First-principles data

gas-phase reaction H2O + Si(NH2)4 → NH3 + Si(OH)(NH2)3, second reactant: a molecular model of an amino group; surface modeled: silicon nitride
functional: transition-state theory with Eckart tunneling on ωB97M-V//ωB97X-D3(BJ)
remark: not checked against measurements
log10 of the rate constant in cm³ molecule⁻¹ s⁻¹ (100 °C, high-pressure limit): -23.7
log10 of the rate constant in cm³ molecule⁻¹ s⁻¹ (200 °C, high-pressure limit): -21.6
log10 of the rate constant in cm³ molecule⁻¹ s⁻¹ (300 °C, high-pressure limit): -20.1
log10 of the rate constant in cm³ molecule⁻¹ s⁻¹ (400 °C, high-pressure limit): -19.0

amorphous HfO2 with 6.7 OH per 100 Å² of surface, (3-aminopropyl)triethoxysilane adsorbed, 1.19 nm² cell
functional: optB88-vdW//r2SCAN+rVV10
remark: not checked against measurements; one patch of a glass that a learned potential made
molecular adsorption energy (negative if bound): -2.16 eV

NH/TiN(111) (1 ML, adsorbed at the next-layer N sites), tetrakis(dimethylamido)hafnium adsorbed, 0.93 nm² cell
functional: transition-state theory on optB88-vdW//r2SCAN+rVV10
remark: not checked against measurements
Arrhenius activation energy of molecular desorption (250 °C): 1.01 eV
log10 of the rate constant of molecular desorption in s⁻¹ (150 °C): 7.7
log10 of the rate constant of molecular desorption in s⁻¹ (250 °C): 10.0
log10 of the rate constant of molecular desorption in s⁻¹ (350 °C): 11.5
log10 of the rate constant of molecular desorption in s⁻¹ (450 °C): 12.6

proton sitting on O at the 180° domain wall parallel to (100) in the polar orthorhombic Pca2₁ phase of Hf0.5Zr0.5O2, with the tetragonal pattern kept and the polar layers in register, cations ordered in planes that alternate along c, charge +1, defect at (0.25, 0.75, 0.25) of the non-polar parent's cell, 3-fold O site, one defect per 51 Å² of wall, wall moving with oxygen staying in its cation tetrahedron
functional: HSE06 on r2SCAN+rVV10 geometries
remark: not checked against measurements; depends on the cell's width
barrier for the same area of wall without the defect: 0.297 eV

NH2 adsorbed on Ru(0001) precovered with 2.0 tmm per nm², 1.02 nm² cell, tmm: trimethylenemethane
functional: rev-vdW-DF2
shortest bond from adsorbate N to surface Ru: 2.12 Å
N-H bond length within the adsorbate: 1.02 Å

isolated neutral Ar–Cs atom pair, lowest electronic state found, relative to the separate atoms
functional: scalar-relativistic Hartree-Fock
remark: not checked against measurements
interaction energy (3.25 Å apart): 0.256 eV
interaction energy (3.5 Å apart): 0.153 eV
interaction energy (3.75 Å apart): 0.103 eV

the gas-phase reaction Hf(N(CH3)2)3Cp + HOSiH2OSiH2OH → Hf(OSiH2OSiH2OH)(N(CH3)2)3 + CpH, path: proton relay through the neighboring OH; second reactant: a molecular model of a pair of neighbouring silanols; surface modeled: silica
functional: transition-state theory with Eckart tunneling on ωB97M-V//ωB97X-D3(BJ)
remark: not checked against measurements; the direct proton transfer may be lower
log10 of the rate constant in cm³ molecule⁻¹ s⁻¹ (100 °C, high-pressure limit): -29.5
log10 of the rate constant in cm³ molecule⁻¹ s⁻¹ (200 °C, high-pressure limit): -27.1
log10 of the rate constant in cm³ molecule⁻¹ s⁻¹ (300 °C, high-pressure limit): -25.5
log10 of the rate constant in cm³ molecule⁻¹ s⁻¹ (400 °C, high-pressure limit): -24.3

reaction [Ti(OH)4(H2O)2] + C5H9NO4 ⇌ [Ti(C5H7NO4)(OH)2(H2O)] + 3 H2O in aqueous solution, ligand, in any protonation state: L-glutamate
functional: r2SCAN-D4/SMD//B3LYP-D4 with 12 explicit outer waters
remark: not checked against measurements, and ωB97M-V/SMD's mean absolute error on binding constants is 1.8 log units
log10 of the equilibrium constant at 25 °C: 2.7

amorphous InGaZnO4 of low density (5.53 g/cm³), O vacancy holding one H (charge 0; as H on metal; the missing O was bonded to 2 In and 1 Zn; nearest metals In at 1.9 Å, In at 2.3 Å, Zn at 2.4 Å, In at 3.2 Å and Zn at 3.3 Å)
functional: HSE06
remark: not checked against measurements; a learned potential made the glass
energy relative to the mean of the two neighbouring charge states (positive if this form is never stable): 0.51 eV

diamond cubic Si (Fd-3m), Au on Si's site next to In on Si's site, net spin 1 μB at charge +1 and 2 μB at charge 0
functional: HSE06
remark: the spin is unsure; such values missed their lab check
relaxation energy (charge +1, from the geometry of charge 0): 0.07 eV
Huang Rhys factor (charge +1, from the geometry of charge 0): 4.7
effective phonon energy (charge +1, along the +1/0 configuration coordinate): 14 meV
relaxation energy (charge 0, from the geometry of charge +1): 0.08 eV
Huang Rhys factor (charge 0, from the geometry of charge +1): 5.7
effective phonon energy (charge 0, along the +1/0 configuration coordinate): 14 meV

rearranged form of amorphous SiO2 with OH, after adsorbing 0.7 HCl per nm², reaction HCl(g) → HCl(surface, split or whole), 1.45 nm² cell
functional: HSE06//r2SCAN+rVV10
remark: not checked against measurements; one patch of a glass that a learned potential made
mean reaction energy (from zero up to this coverage): -0.34 eV

amorphous In-Ga-Zn-O (In:Ga:Zn = 1:1:2), O atom (of a hydroxyl; neighbours Zn at 1.96 Å (which has 3 O), Zn at 1.96 Å (4 O), In at 2.44 Å (6 O); H at 0.997 Å; 1.0 Å from the defect) at an O vacancy holding two H (charge +2; as one H on metal and a hydroxyl; the missing O was bonded to 1 In and 3 Zn; nearest metals Zn at 2.0 Å, Zn at 2.0 Å, In at 2.1 Å, Zn at 2.4 Å and Zn at 3.6 Å)
functional: LAK ΔSCF on r2SCAN geometries
remark: a learned potential made the glass; without the cell's charged background, about 0.2 eV higher per unit of positive charge
core-level O 1s binding-energy shift (relative to its element's mean in the defect-free film): 2.07 eV

wurtzite zinc monoxide, Be at the Zn position (Be_Zn), neutral, 1e20 defects/cm³, averaged over directions
functional: PBEsol (partly with r2SCAN force constants) + T-matrix and Boltzmann transport
remark: the same calculation in r2SCAN missed its lab check
reduction of the lattice thermal conductivity at 300 K: 19 %
added thermal resistivity at 300 K: 5.0 m K/kW

amorphous Al2O3 with 7.2 OH per 100 Å² of surface, reaction O-H* + BCl3 → O-BCl2* + HCl, 1.11 nm² cell, gas at 10 Pa
functional: transition-state theory on optB88-vdW//r2SCAN+rVV10
remark: not checked against measurements; one patch of a glass that a learned potential made; other bonds change too; the slab has a lower form; with estimated vibrations
Arrhenius activation energy of desorption of the gaseous product (250 °C): 0.43 eV
log10 of the rate constant of desorption of the gaseous product in s⁻¹ (250 °C): 11.2

WY3B7 (Cmcm, no. 63), r2SCAN structure, axes a < c < b
functional: r2SCAN + Boltzmann transport with a constant relaxation time
remark: this method missed its lab check on Hall coefficients for a constant mean free path
ordinary weak-field Hall coefficient at 295 K (negative if electron-like) (field along a): -35.3 ×10⁻¹⁰ m³/C
ordinary weak-field Hall coefficient at 295 K (negative if electron-like) (field along b): -67.7 ×10⁻¹⁰ m³/C
ordinary weak-field Hall coefficient at 295 K (negative if electron-like) (field along c): -1.67 ×10⁻¹⁰ m³/C
ordinary weak-field Hall coefficient at 295 K (negative if electron-like) (averaged over directions): -34.9 ×10⁻¹⁰ m³/C

gaseous Co(PF3)3, name: tris(trifluorophosphine)cobalt
functional: binary-encounter-Bethe (BEB) theory on Hartree-Fock orbitals with an ωB97M-V threshold
remark: not checked against measurements; Hartree-Fock's electronic state may differ from DFT's
electron-impact ionization rate coefficient (Maxwellian electrons, kT = 2 eV): 2.7e-16 m³/s
electron-impact ionization rate coefficient (Maxwellian electrons, kT = 3 eV): 1.7e-15 m³/s
electron-impact ionization rate coefficient (Maxwellian electrons, kT = 5 eV): 1.1e-14 m³/s
electron-impact ionization rate coefficient (Maxwellian electrons, kT = 10 eV): 7.2e-14 m³/s